formula & case & functional & remark & Ga 1s binding energy shift in the initial-state approximation, relative to the Ga mean in the pristine film [eV] & Ga 1s BE shift (initial state only, same atom, defective minus pristine) [eV] \\
\hline
amorphous form of Ga$_2$O$_3$ & Ga atom (bonded to 4 O; 3.29 Å from the defect) at interstitial H (charge -1; as H on metal; nearest metals Ga at 1.6 Å, Ga at 2.8 Å, Ga at 2.9 Å, Ga at 3.0 Å and Ga at 3.2 Å) & r2SCAN meta-GGA & not checked against measurements; a learned potential made the glass; usually not the lowest form at this charge; without the cell's charged background, about 0.2 eV higher per unit of positive charge; with the core hole its sign may differ & 0.38 & -0.14 \\
amorphous 1:3:2 indium-gallium-zinc oxide & Ga atom (bonded to 4 O; 2.86 Å from the defect) at interstitial H (charge -1; as a hydroxyl; nearest metals Zn at 2.6 Å, Zn at 2.7 Å, Ga at 2.7 Å, In at 2.8 Å and Ga at 2.9 Å) & r2SCAN meta-GGA & not checked against measurements; a learned potential made the glass; metals trap two of the electrons, and in HSE06 such forms are almost never as stable as charge +1; without the cell's charged background, about 0.2 eV higher per unit of positive charge; with the core hole its sign may differ & 0.13 & 0.02 \\
amorphous 1:1:2 indium-gallium-zinc oxide & Ga atom (bonded to 3 O; to 4 O without the defect; 2.41 Å from the defect) at an O vacancy holding one H (charge +1; as H on metal; the missing O was bonded to 2 Ga and 1 Zn; nearest metals Ga at 1.7 Å, Zn at 2.1 Å, Ga at 2.4 Å, Zn at 3.5 Å and Zn at 3.6 Å) & r2SCAN meta-GGA & not checked against measurements; a learned potential made the glass; without the cell's charged background, about 0.2 eV higher per unit of positive charge; with the core hole its sign may differ & 0.84 & 1.10 \\
amorphous 3:1:1 indium-gallium-zinc oxide & Ga atom (bonded to 4 O; 2.55 Å from the defect) at interstitial H (charge -1; as a hydroxyl; nearest metals Ga at 2.5 Å, In at 2.6 Å, In at 2.7 Å, Zn at 2.8 Å and In at 2.8 Å) & r2SCAN meta-GGA & not checked against measurements; a learned potential made the glass; it may ionize in a larger cell; metals trap two of the electrons, and in HSE06 such forms are almost never as stable as charge +1; without the cell's charged background, about 0.2 eV higher per unit of positive charge; with the core hole its sign may differ & 0.05 & -0.15 \\
amorphous In-Ga-Zn oxide (In:Ga:Zn = 1:2:1) & Ga atom (bonded to 5 O; 3.72 Å from the defect) at an O vacancy holding one H (charge -1; as H on metal; the missing O was bonded to 2 Ga and 1 Zn; nearest metals Ga at 1.4 Å, Ga at 2.1 Å, Zn at 2.6 Å, Ga at 2.9 Å and Ga at 3.1 Å) & r2SCAN meta-GGA & not checked against measurements; a learned potential made the glass; it may ionize in a larger cell; metals trap two of the electrons, and in HSE06 such forms are almost never as stable as charge +1; without the cell's charged background, about 0.2 eV higher per unit of positive charge; with the core hole its sign may differ & -0.18 & -0.03 \\
indium gallium oxide (amorphous, 2 In per 1 Ga) & Ga atom (bonded to 6 O; 3.48 Å from the defect) at an O vacancy holding one H (charge -1; as H on metal; the missing O was bonded to 2 In and 1 Ga; nearest metals Ga at 1.9 Å, In at 2.1 Å, In at 2.3 Å, In at 3.2 Å and Ga at 3.3 Å) & r2SCAN meta-GGA & not checked against measurements; a learned potential made the glass; metals trap two of the electrons, and in HSE06 such forms are almost never as stable as charge +1; without the cell's charged background, about 0.2 eV higher per unit of positive charge; with the core hole its sign may differ & -0.09 & 0.22 \\
amorphous InGaZnO$_4$ quenched at 3 K/ps & Ga atom (bonded to 4 O; 3.93 Å from the defect) at an O vacancy holding two H (charge 0; as two H on metals; the missing O was bonded to 2 In and 2 Zn; nearest metals In at 2.0 Å, Zn at 2.0 Å, Zn at 2.2 Å, In at 2.7 Å and Ga at 3.3 Å) & r2SCAN meta-GGA & not checked against measurements; a learned potential made the glass; with the core hole its sign may differ & 0.13 & -0.13 \\
indium gallium oxide (amorphous, 1 In per 2 Ga) & Ga atom (bonded to 4 O; to 5 O without the defect; 2.33 Å from the defect) at an O vacancy holding one H (charge +1; as H on metal; the missing O was bonded to 1 In and 2 Ga; nearest metals Ga at 1.9 Å, In at 2.2 Å, Ga at 2.3 Å, Ga at 3.1 Å and Ga at 3.7 Å) & r2SCAN meta-GGA & not checked against measurements; a learned potential made the glass; without the cell's charged background, about 0.2 eV higher per unit of positive charge; with the core hole its sign may differ & 0.40 & 0.48 \\
amorphous 2:3:1 indium-gallium-zinc oxide & Ga atom (bonded to 6 O; to 4 O without the defect; 2.60 Å from the defect) at interstitial H (charge -1; as a hydroxyl; nearest metals Zn at 2.3 Å, Zn at 2.4 Å, In at 2.6 Å, Ga at 2.6 Å and Ga at 2.7 Å) & r2SCAN meta-GGA & not checked against measurements; a learned potential made the glass; metals trap two of the electrons, and in HSE06 such forms are almost never as stable as charge +1; includes a lasting rearrangement of the glass; without the cell's charged background, about 0.2 eV higher per unit of positive charge; with the core hole its sign may differ & 0.07 & 0.06 \\
indium gallium oxide (amorphous, 1 In per 5 Ga) & Ga atom (with a share of the trapped electrons; neighbours O at 1.86, 1.95 and 1.97 Å; nearest metal In at 2.62 Å; 1.04 Å from the defect) at an O vacancy (charge 0; the missing O was bonded to 2 In and 2 Ga; nearest metals Ga at 1.0 Å, Ga at 2.2 Å, In at 2.2 Å, In at 2.8 Å and Ga at 3.2 Å) & r2SCAN meta-GGA & not checked against measurements; a learned potential made the glass; with the core hole its sign may differ & 0.30 & 0.14 \\
amorphous 2:1:1 indium-gallium-zinc oxide & Ga atom (bonded to 4 O; 3.26 Å from the defect) at an O vacancy (charge 0; the missing O was bonded to 3 In and 1 Zn; nearest metals In at 1.8 Å, Zn at 2.1 Å, In at 2.3 Å, In at 2.3 Å and Ga at 3.3 Å) & r2SCAN meta-GGA & not checked against measurements; a learned potential made the glass; with the core hole its sign may differ & 0.14 & 0.09 \\
indium gallium oxide (amorphous, 1 In per 1 Ga) & Ga atom (bonded to 4 O and 1 H; to 4 O without the defect; 2.00 Å from the defect) at interstitial H (charge -1; as H on metal; nearest metals Ga at 1.7 Å, Ga at 2.0 Å, In at 3.1 Å, In at 3.1 Å and In at 3.3 Å) & r2SCAN meta-GGA & not checked against measurements; a learned potential made the glass; usually not the lowest form at this charge; without the cell's charged background, about 0.2 eV higher per unit of positive charge; with the core hole its sign may differ & 0.11 & -0.10 \\
amorphous In-Ga-Zn oxide (In:Ga:Zn = 1:3:6) & Ga atom (bonded to 4 O; 2.39 Å from the defect) at an O vacancy holding two H (charge +2; as one H on metal and a hydroxyl; the missing O was bonded to 4 Zn; nearest metals Zn at 1.8 Å, Zn at 2.1 Å, Zn at 2.7 Å, Zn at 2.9 Å and Ga at 3.5 Å) & r2SCAN meta-GGA & not checked against measurements; a learned potential made the glass; without the cell's charged background, about 0.2 eV higher per unit of positive charge; with the core hole its sign may differ & 0.71 & 0.93 \\
amorphous Ga-Zn oxide (Ga:Zn = 5:1) & Ga atom (bonded to 4 O; 3.25 Å from the defect) at interstitial H (charge -1; as a hydroxyl; nearest metals Ga at 2.3 Å, Ga at 2.4 Å, Ga at 2.4 Å, Zn at 2.7 Å and Ga at 3.1 Å) & r2SCAN meta-GGA & not checked against measurements; a learned potential made the glass; metals trap two of the electrons; includes a lasting rearrangement of the glass; without the cell's charged background, about 0.2 eV higher per unit of positive charge; with the core hole its sign may differ & 0.42 & -0.06 \\
amorphous 3:2:1 indium-gallium-zinc oxide & Ga atom (bonded to 4 O; 2.84 Å from the defect) at an O vacancy holding one H (charge -1; as H on metal; the missing O was bonded to 1 In, 1 Ga and 1 Zn; nearest metals In at 1.9 Å, Ga at 2.0 Å, Zn at 2.4 Å, In at 2.5 Å and Ga at 3.0 Å) & r2SCAN meta-GGA & not checked against measurements; a learned potential made the glass; it may ionize in a larger cell; metals trap two of the electrons, and in HSE06 such forms are almost never as stable as charge +1; includes a lasting rearrangement of the glass; without the cell's charged background, about 0.2 eV higher per unit of positive charge; with the core hole its sign may differ & -0.02 & 0.11 \\
gallium zinc oxide (amorphous, 1 Ga per 2 Zn) & Ga atom (with a share of the trapped electrons; neighbours O at 1.89, 2.01 and 2.04 Å; nearest metal Zn at 2.61 Å; 1.65 Å from the defect) at an O vacancy holding one H (charge -1; as H on metal; the missing O was bonded to 1 Ga and 3 Zn; nearest metals Ga at 1.7 Å, Zn at 1.9 Å, Zn at 2.1 Å, Zn at 2.3 Å and Ga at 3.5 Å) & r2SCAN meta-GGA & not checked against measurements; a learned potential made the glass; metals trap two of the electrons, and in HSE06 such forms are almost never as stable as charge +1; without the cell's charged background, about 0.2 eV higher per unit of positive charge; with the core hole its sign may differ & 0.07 & -0.44 \\
gallium zinc oxide (amorphous, 1 Ga per 1 Zn) & Ga atom (bonded to 5 O; 3.48 Å from the defect) at interstitial H (charge -1; as H on metal; nearest metals Ga at 1.5 Å, Zn at 2.8 Å, Zn at 2.9 Å, Ga at 3.1 Å and Ga at 3.2 Å) & r2SCAN meta-GGA & not checked against measurements; a learned potential made the glass; usually not the lowest form at this charge; without the cell's charged background, about 0.2 eV higher per unit of positive charge; with the core hole its sign may differ & -0.28 & 0.00 \\
amorphous 4:1:1 indium-gallium-zinc oxide & Ga atom (neighbours O at 1.82, 1.85, 1.88 and 1.90 Å; nearest metal Zn at 2.90 Å; 2.59 Å from the defect) at interstitial H (charge +1; as a hydroxyl; nearest metals Ga at 2.6 Å, In at 2.6 Å, In at 2.8 Å, In at 3.0 Å and In at 3.3 Å) & r2SCAN meta-GGA & not checked against measurements; a learned potential made the glass; the structure isn't a minimum in HSE06; includes a lasting rearrangement of the glass; without the cell's charged background, about 0.2 eV higher per unit of positive charge; with the core hole its sign may differ & 0.36 & 0.31 \\
gallium zinc oxide (amorphous, 2 Ga per 1 Zn) & Ga atom (bonded to 3 O and 1 H; to 4 O without the defect; 1.73 Å from the defect) at an O vacancy holding one H (charge -1; as H on metal; the missing O was bonded to 2 Ga and 1 Zn; nearest metals Ga at 1.8 Å, Ga at 1.9 Å, Ga at 3.1 Å, Ga at 3.1 Å and Zn at 3.3 Å) & r2SCAN meta-GGA & not checked against measurements; a learned potential made the glass; metals trap two of the electrons; without the cell's charged background, about 0.2 eV higher per unit of positive charge; with the core hole its sign may differ & 0.28 & 0.64 \\
amorphous 2:1:3 indium-gallium-zinc oxide & Ga atom (with a share of the trapped electrons; neighbours O at 1.87, 1.90 and 1.93 Å; nearest metal Zn at 2.69 Å; 1.65 Å from the defect) at an O vacancy (charge 0; the missing O was bonded to 1 In, 1 Ga and 1 Zn; nearest metals Ga at 1.7 Å, Zn at 1.7 Å, In at 2.2 Å, In at 3.0 Å and Zn at 3.3 Å) & r2SCAN meta-GGA & not checked against measurements; a learned potential made the glass; with the core hole its sign may differ & 0.08 & 0.22 \\
indium gallium oxide (amorphous, 3 In per 1 Ga) & Ga atom (neighbours O at 1.82, 1.88 and 1.94 Å; H at 1.55 Å; nearest metal In at 2.75 Å; 1.55 Å from the defect) at interstitial H (charge -1; as H on metal; nearest metals Ga at 1.6 Å, In at 2.3 Å, In at 3.0 Å, Ga at 3.4 Å and In at 3.5 Å) & r2SCAN meta-GGA & not checked against measurements; a learned potential made the glass; usually not the lowest form at this charge; includes a lasting rearrangement of the glass; without the cell's charged background, about 0.2 eV higher per unit of positive charge; with the core hole its sign may differ & -0.04 & -0.30 \\
amorphous 1:4:1 indium-gallium-zinc oxide & Ga atom (bonded to 4 O; to 5 O without the defect; 2.48 Å from the defect) at interstitial H (charge -1; as a hydroxyl; nearest metals Ga at 2.5 Å, Zn at 2.5 Å, Ga at 2.5 Å, Ga at 2.5 Å and Ga at 2.7 Å) & r2SCAN meta-GGA & not checked against measurements; a learned potential made the glass; metals trap two of the electrons, and in HSE06 such forms are almost never as stable as charge +1; includes a lasting rearrangement of the glass; without the cell's charged background, about 0.2 eV higher per unit of positive charge; with the core hole its sign may differ & 0.11 & 0.25 \\